Relaxed structures from a DFT study of these cases:
- Pd in place of one Ta atom 0.8 Å below the Si-terminated TaSi2(10-12) surface
- Pd in place of one Ta atom 1.2 Å below the Si-terminated TaSi2(10-12) surface
- Pd in place of one Ta atom 3.3 Å below the Si-terminated TaSi2(10-12) surface
- Pd in place of one Ta atom 4.2 Å below the Si-terminated TaSi2(10-12) surface

They can include metastable forms, forms that only their symmetry keeps from distorting, and reference structures, such as a clean host or a free molecule. Many lattices were held, and may come from another functional. Learned potentials proposed many of the starting structures, and made any amorphous part.

A slab (1 Pd, 52 Si and 23 Ta atoms), relaxed in rev-vdW-DF2 with the first 24 atoms held:
76
Lattice="9.6002 0 0 0 10.607 0 0 0 23.9" pbc="T T F"
Si 1.147 6.573 5.538
Si 5.947 6.573 5.538
Si 3.547 10.157 5.5
Si 8.347 10.157 5.5
Si 2.4 2.47 5.988
Si 7.2 2.47 5.988
Si 3.654 5.536 6.361
Si 8.454 5.536 6.361
Ta 1.2 9.047 6.38
Ta 6 9.047 6.38
Ta 0 1.433 6.81
Ta 4.8 1.433 6.81
Ta 1.2 4.425 7.24
Ta 6 4.425 7.24
Si 3.654 7.937 7.259
Si 8.454 7.937 7.259
Si 2.4 0.395 7.632
Si 7.2 0.395 7.632
Si 3.547 3.315 8.12
Si 8.347 3.315 8.12
Si 1.147 6.899 8.082
Si 5.947 6.899 8.082
Si 0 9.819 8.569
Si 4.8 9.819 8.569
Si 1.255 2.261 8.931
Si 6.054 2.262 8.926
Ta 3.594 5.783 8.975
Ta 8.396 5.785 8.994
Ta 2.394 8.77 9.42
Ta 7.188 8.771 9.411
Ta 3.594 1.159 9.829
Ta 8.395 1.159 9.823
Si 1.249 4.667 9.82
Si 6.044 4.661 9.824
Si 4.792 7.754 10.214
Si 9.597 7.753 10.213
Si 5.925 0.048 10.716
Si 1.138 0.057 10.722
Si 3.546 3.648 10.682
Si 8.354 3.646 10.695
Si 2.389 6.58 11.142
Si 7.172 6.563 11.168
Ta 5.996 2.526 11.538
Si 8.446 9.648 11.542
Ta 1.193 2.539 11.562
Si 3.645 9.635 11.569
Ta 0.015 5.587 11.928
Ta 4.808 5.547 11.968
Si 3.642 1.431 12.43
Si 8.453 1.42 12.419
Ta 1.164 8.517 12.426
Ta 5.981 8.508 12.419
Si 2.37 4.516 12.78
Si 7.172 4.48 12.781
Si 8.334 7.467 13.237
Si 5.943 0.362 13.323
Si 3.517 7.409 13.284
Si 1.166 0.36 13.363
Si 4.793 3.273 13.779
Si 9.579 3.267 13.816
Ta 8.353 9.884 14.113
Ta 3.559 9.862 14.158
Si 1.255 6.446 14.259
Si 5.922 6.43 14.263
Ta 7.184 2.28 14.507
Ta 2.373 2.351 14.486
Pd 8.421 5.309 14.704
Ta 3.598 5.239 14.912
Si 1.129 8.936 15.099
Si 6.018 8.904 15.084
Si 4.864 1.229 15.349
Si 0.032 1.293 15.358
Si 5.981 4.278 15.692
Si 1.199 4.385 15.715
Si 3.9 7.682 15.7
Si 8.67 7.663 15.762

A slab (1 Pd, 52 Si and 23 Ta atoms), relaxed in rev-vdW-DF2 with the first 24 atoms held:
76
Lattice="9.6002 0 0 0 10.607 0 0 0 23.9" pbc="T T F"
Si 1.147 6.573 5.538
Si 5.947 6.573 5.538
Si 3.547 10.157 5.5
Si 8.347 10.157 5.5
Si 2.4 2.47 5.988
Si 7.2 2.47 5.988
Si 3.654 5.536 6.361
Si 8.454 5.536 6.361
Ta 1.2 9.047 6.38
Ta 6 9.047 6.38
Ta 0 1.433 6.81
Ta 4.8 1.433 6.81
Ta 1.2 4.425 7.24
Ta 6 4.425 7.24
Si 3.654 7.937 7.259
Si 8.454 7.937 7.259
Si 2.4 0.395 7.632
Si 7.2 0.395 7.632
Si 3.547 3.315 8.12
Si 8.347 3.315 8.12
Si 1.147 6.899 8.082
Si 5.947 6.899 8.082
Si 0 9.819 8.569
Si 4.8 9.819 8.569
Si 1.253 2.26 8.934
Si 6.056 2.264 8.923
Ta 3.595 5.787 8.983
Ta 8.39 5.788 8.998
Ta 2.395 8.767 9.419
Ta 7.188 8.768 9.415
Ta 3.597 1.154 9.834
Ta 8.395 1.161 9.822
Si 1.246 4.667 9.815
Si 6.043 4.658 9.82
Si 4.807 7.76 10.241
Si 9.595 7.758 10.199
Si 5.933 0.041 10.7
Si 1.139 0.057 10.725
Si 3.528 3.645 10.678
Si 8.34 3.646 10.686
Si 2.387 6.572 11.148
Si 7.162 6.577 11.175
Ta 5.988 2.533 11.538
Si 8.44 9.655 11.541
Ta 1.179 2.539 11.564
Si 3.646 9.63 11.565
Ta 0.01 5.57 11.922
Ta 4.805 5.538 11.958
Si 3.611 1.429 12.435
Si 8.449 1.411 12.421
Ta 1.173 8.51 12.394
Ta 5.986 8.517 12.507
Si 2.355 4.528 12.785
Si 7.18 4.482 12.803
Si 8.416 7.498 13.131
Si 5.894 0.437 13.206
Si 3.535 7.408 13.271
Si 1.152 0.344 13.393
Si 4.755 3.299 13.715
Si 9.559 3.245 13.804
Ta 8.363 9.894 14.125
Ta 3.537 9.852 14.158
Si 5.824 6.265 14.27
Si 1.216 6.462 14.313
Ta 7.156 2.237 14.526
Ta 2.351 2.36 14.503
Pd 8.487 5.265 14.699
Ta 3.552 5.207 14.943
Si 1.07 8.825 15.064
Si 5.93 9.555 15.182
Si 4.754 1.309 15.347
Si 0.018 1.33 15.377
Si 7.469 7.575 15.376
Si 1.131 4.402 15.729
Si 3.471 7.694 15.691
Si 5.788 4.05 15.783

A slab (1 Pd, 52 Si and 23 Ta atoms), relaxed in rev-vdW-DF2 with the first 24 atoms held:
76
Lattice="9.6002 0 0 0 10.607 0 0 0 23.9" pbc="T T F"
Si 1.147 6.573 5.538
Si 5.947 6.573 5.538
Si 3.547 10.157 5.5
Si 8.347 10.157 5.5
Si 2.4 2.47 5.988
Si 7.2 2.47 5.988
Si 3.654 5.536 6.361
Si 8.454 5.536 6.361
Ta 1.2 9.047 6.38
Ta 6 9.047 6.38
Ta 0 1.433 6.81
Ta 4.8 1.433 6.81
Ta 1.2 4.425 7.24
Ta 6 4.425 7.24
Si 3.654 7.937 7.259
Si 8.454 7.937 7.259
Si 2.4 0.395 7.632
Si 7.2 0.395 7.632
Si 3.547 3.315 8.12
Si 8.347 3.315 8.12
Si 1.147 6.899 8.082
Si 5.947 6.899 8.082
Si 0 9.819 8.569
Si 4.8 9.819 8.569
Si 1.252 2.264 8.937
Si 6.051 2.262 8.915
Ta 3.585 5.79 8.981
Ta 8.39 5.785 8.973
Ta 2.389 8.771 9.412
Ta 7.192 8.768 9.415
Ta 3.603 1.167 9.834
Ta 8.386 1.153 9.845
Si 1.238 4.678 9.824
Si 6.035 4.676 9.816
Si 9.597 7.743 10.223
Si 4.795 7.754 10.215
Si 1.131 0.056 10.704
Si 5.944 0.051 10.715
Si 8.34 3.635 10.708
Si 3.53 3.654 10.688
Si 2.374 6.571 11.153
Si 7.19 6.566 11.153
Ta 5.96 2.546 11.482
Ta 1.168 2.549 11.572
Si 3.665 9.632 11.56
Si 8.454 9.608 11.57
Ta 0.008 5.544 11.974
Ta 4.805 5.556 11.959
Si 3.666 1.44 12.43
Ta 1.197 8.522 12.411
Ta 5.985 8.508 12.404
Si 8.473 1.391 12.464
Si 2.384 4.507 12.811
Si 7.185 4.544 12.767
Si 1.189 0.379 13.26
Si 5.981 0.354 13.308
Si 3.534 7.422 13.274
Si 8.34 7.405 13.313
Si 0.007 3.254 13.839
Si 4.808 3.31 13.751
Ta 3.588 9.896 14.148
Ta 8.428 9.878 14.164
Pd 7.101 2.34 14.287
Si 1.208 6.407 14.299
Si 6.005 6.421 14.259
Ta 2.428 2.293 14.51
Ta 3.653 5.243 14.918
Ta 8.42 5.25 14.932
Si 6.043 8.949 15.046
Si 1.227 8.951 15.066
Si 4.864 1.304 15.339
Si 0.418 0.913 15.479
Si 1.204 4.351 15.746
Si 8.854 7.647 15.712
Si 3.919 7.692 15.67
Si 6.044 4.451 15.77

A slab (1 Pd, 52 Si and 23 Ta atoms), relaxed in rev-vdW-DF2 with the first 24 atoms held:
76
Lattice="9.6002 0 0 0 10.607 0 0 0 23.9" pbc="T T F"
Si 1.147 6.573 5.538
Si 5.947 6.573 5.538
Si 3.547 10.157 5.5
Si 8.347 10.157 5.5
Si 2.4 2.47 5.988
Si 7.2 2.47 5.988
Si 3.654 5.536 6.361
Si 8.454 5.536 6.361
Ta 1.2 9.047 6.38
Ta 6 9.047 6.38
Ta 0 1.433 6.81
Ta 4.8 1.433 6.81
Ta 1.2 4.425 7.24
Ta 6 4.425 7.24
Si 3.654 7.937 7.259
Si 8.454 7.937 7.259
Si 2.4 0.395 7.632
Si 7.2 0.395 7.632
Si 3.547 3.315 8.12
Si 8.347 3.315 8.12
Si 1.147 6.899 8.082
Si 5.947 6.899 8.082
Si 0 9.819 8.569
Si 4.8 9.819 8.569
Si 1.254 2.262 8.934
Si 6.053 2.264 8.933
Ta 3.584 5.775 8.971
Ta 8.375 5.786 8.984
Ta 2.398 8.76 9.431
Ta 7.183 8.789 9.378
Ta 3.597 1.158 9.839
Ta 8.399 1.164 9.828
Si 1.231 4.667 9.83
Si 6.031 4.652 9.824
Si 4.806 7.734 10.178
Si 9.566 7.759 10.219
Si 1.136 0.066 10.722
Si 5.956 0.089 10.674
Si 3.533 3.651 10.693
Si 8.341 3.651 10.688
Si 2.386 6.559 11.154
Si 7.132 6.554 11.15
Si 8.496 9.674 11.539
Ta 1.194 2.544 11.551
Ta 6.004 2.521 11.571
Si 3.595 9.661 11.552
Ta 4.786 5.519 11.989
Ta 9.558 5.587 11.968
Pd 5.964 8.571 12.225
Si 3.665 1.43 12.443
Si 8.457 1.451 12.433
Ta 1.174 8.514 12.404
Si 2.355 4.502 12.802
Si 7.178 4.514 12.791
Si 1.176 0.356 13.34
Si 3.429 7.359 13.313
Si 8.343 7.42 13.315
Si 5.948 0.341 13.437
Si 4.794 3.291 13.797
Si 9.598 3.268 13.82
Ta 3.58 9.865 14.128
Ta 8.382 9.868 14.137
Si 1.168 6.446 14.312
Si 5.964 6.336 14.39
Ta 2.396 2.291 14.504
Ta 7.189 2.317 14.505
Si 6.039 8.799 14.82
Ta 3.589 5.244 14.936
Ta 8.387 5.249 14.915
Si 1.194 8.904 15.072
Si 0.048 1.232 15.338
Si 4.823 1.367 15.373
Si 1.167 4.36 15.7
Si 3.928 7.712 15.67
Si 8.748 7.687 15.727
Si 5.949 4.294 15.762

A slab (1 Pd, 52 Si and 23 Ta atoms), relaxed in rev-vdW-DF2 with the first 24 atoms held:
76
Lattice="9.6002 0 0 0 10.607 0 0 0 23.9" pbc="T T F"
Si 1.147 6.573 5.538
Si 5.947 6.573 5.538
Si 3.547 10.157 5.5
Si 8.347 10.157 5.5
Si 2.4 2.47 5.988
Si 7.2 2.47 5.988
Si 3.654 5.536 6.361
Si 8.454 5.536 6.361
Ta 1.2 9.047 6.38
Ta 6 9.047 6.38
Ta 0 1.433 6.81
Ta 4.8 1.433 6.81
Ta 1.2 4.425 7.24
Ta 6 4.425 7.24
Si 3.654 7.937 7.259
Si 8.454 7.937 7.259
Si 2.4 0.395 7.632
Si 7.2 0.395 7.632
Si 3.547 3.315 8.12
Si 8.347 3.315 8.12
Si 1.147 6.899 8.082
Si 5.947 6.899 8.082
Si 0 9.819 8.569
Si 4.8 9.819 8.569
Si 6.081 2.249 8.904
Si 1.252 2.261 8.93
Ta 3.581 5.796 8.974
Ta 8.387 5.78 8.983
Ta 2.389 8.776 9.413
Ta 7.187 8.776 9.404
Ta 3.594 1.17 9.845
Ta 8.407 1.169 9.822
Si 1.24 4.677 9.825
Si 6.029 4.747 9.805
Si 4.792 7.761 10.206
Si 9.587 7.761 10.207
Si 1.145 0.068 10.718
Si 5.933 0.075 10.713
Si 8.386 3.645 10.673
Si 3.492 3.694 10.665
Si 7.189 6.586 11.146
Si 2.37 6.584 11.151
Pd 5.97 2.597 11.511
Si 3.652 9.636 11.548
Ta 1.205 2.554 11.558
Si 8.437 9.65 11.554
Ta 9.581 5.547 11.976
Ta 4.809 5.598 11.959
Si 3.604 1.422 12.416
Ta 1.172 8.521 12.398
Ta 5.978 8.545 12.387
Si 8.541 1.405 12.47
Si 2.398 4.53 12.785
Si 7.154 4.537 12.79
Si 3.512 7.418 13.275
Si 8.322 7.419 13.275
Si 1.181 0.36 13.36
Si 6.013 0.265 13.513
Si 0.01 3.306 13.794
Si 4.839 3.317 13.814
Ta 3.587 9.885 14.109
Ta 8.412 9.865 14.143
Si 1.194 6.447 14.296
Si 6 6.44 14.286
Ta 2.428 2.344 14.467
Ta 7.209 2.319 14.499
Ta 3.617 5.274 14.918
Ta 8.407 5.26 14.923
Si 1.229 8.899 15.046
Si 6.05 8.844 15.069
Si 0.061 1.32 15.348
Si 4.831 1.349 15.332
Si 1.2 4.373 15.706
Si 5.984 4.373 15.715
Si 3.891 7.715 15.676
Si 8.717 7.682 15.674
